First-principles data

With r2SCANh, we obtain for LiLu5Ti2O12 [P-1, triclinic] a calculated E_g of 4.60 eV.

Calculations on MgFe2S4 [R3m, rhombohedral] with r2SCAN meta-GGA yield a largest site-resolved magnetic moment of 3.73 Bohr magnetons, a volume magnetization μ_0M of 0.00 T and a magnetic energy difference ΔE = E_other − E_FM (lowest-energy other order) of -270 meV per magnetic atom.

With r2SCAN meta-GGA, we obtain for GdPd3 [Pm-3m, cubic] a calculated E_g of 0.00 eV.

Calculations on Li3AsF6 [P1, triclinic] with r2SCAN meta-GGA yield a formation energy of -2.77 eV/atom.

Calculations on Li3Fe3Mo2O12 [I-4m2, tetragonal] with r2SCAN+U yield a formation energy of -1.87 eV/atom.

With HSE06 hybrid DFT, we obtain for PdCl2 [R-3m, rhombohedral] a calculated E_g of 2.31 eV.

Calculations on Cr3OsO8 [Pmmm, orthorhombic] (transition: Curie) with PBE force theorem yield a paramagnetic Curie temperature θ_p (force theorem) of 413 K.

Calculations on CsKNaSb [F-43m, cubic] with r2SCAN meta-GGA yield a density of 3.62 g/cm³ and a cohesive energy per atom of 1.83 eV/atom.

Calculations on Na2CdO2 [Pna2_1, orthorhombic] with HSE06 hybrid DFT yield a cell volume per atom of 14.3 Å3/atom.

With r2SCAN+U, we obtain for FeAlO2(OH)2 [Cc, monoclinic] a net magnetic moment μ of 0.00 Bohr magnetons per atom.

Calculations on Co2Ni [Pnma, orthorhombic] with r2SCAN meta-GGA yield a net magnetic moment μ of 1.46 Bohr magnetons per atom.

With r2SCAN+rVV10, we obtain for MoHg2P2S2 [P3m1, trigonal] a calculated E_g of 0.07 eV.